Simulation summary

N on O's site in amorphous In-Ga-Zn oxide (In:Ga:Zn = 1:1:4), at an O site originally bonded to Ga at 1.84 Å, Ga at 1.88 Å, Zn at 2.02 Å, Zn at 2.25 Å by HSE06 hybrid DFT (remark: a learned potential made the glass; not checked against measurements, and a related check on crystals missed; one site in one model; includes a lasting rearrangement of the glass) → charge-state transition level (+1/-1) referenced to the VBM 1.65 eV
monoclinic HfO2 [P21/c], vacancy of Hf, net spin 1 μB at charge -1 and 0 μB at charge -2, in a metastable form at charge -1 by HISS (remark: one charge is never the lowest (negative U); this method missed its lab check) → charge-state transition level (-1/-2) referenced to the VBM 2.61 eV, charge-state transition level (-1/-2) under the CBM 3.97 eV
monoclinic gallium oxide, Pb(Ga) center, on the 4i site with 6 O neighbours at a mean 2.00 Å by r2SCAN with HSE06 band edges (remark: spin-orbit coupling matters here, and is left out; a charge may not be stable; the host's gap may be too narrow; this method missed its lab check) → charge-state transition level (+1/0) referenced to the VBM 3.32 eV, charge-state transition level (+1/0) under the CBM 0.88 eV, charge-state transition level (0/-1) referenced to the VBM 3.39 eV, charge-state transition level (0/-1) under the CBM 0.81 eV
alpha-quartz silica, O(i) center, net spin 1 μB at charge +1 and 0 μB at charge 0, in a metastable form at charge +1 by DD-r2SCAN → charge-state transition level (+1/0) referenced to the VBM 2.71 eV, charge-state transition level (+1/0) under the CBM 7.87 eV
4H-silicon carbide [P63mc], Cl(C)–V(C) center, in its lowest form at each charge by HSE06 hybrid DFT (remark: its two charges lie on unlike sites or axes; not checked against measurements) → charge-state transition level (+3/+2) referenced to the VBM 1.05 eV, d(E_T − E_V)/dp, +3/+2 level -7 meV/GPa, pressure coefficient of E_C − ε(+3/+2) 9 meV/GPa
Sb on S's site in free-standing monolayer 2H-MoS2 by HSE06 hybrid DFT (remark: such values missed their lab check) → charge-state transition level (0/-1) referenced to the VBM 0.94 eV, charge-state transition level (0/-1) under the CBM 1.28 eV, Fermi-level position of the 0/-1 charge-state transition, with the vacuum level as zero -5.43 eV
ordered Hf0.5Zr0.5O2 [P21], Al(Zr) center, an ordered alloy by DD-RSH-CAM (remark: this method missed its lab check) → charge-state transition level (+1/-1) referenced to the VBM 2.06 eV, charge-state transition level (+1/-1) under the CBM 4.68 eV
La atom inserted into amorphous Si3N4, mean over cells' lowest sites by r2SCAN+rVV10 on r2SCAN geometries (remark: not checked against measurements; a learned potential made the glass; the guest binds to a flaw of the glass in some cells; a charge between them is left out, as it didn't stay on the guest) → charge-state transition level (+3/+1) referenced to the VBM 0.94 eV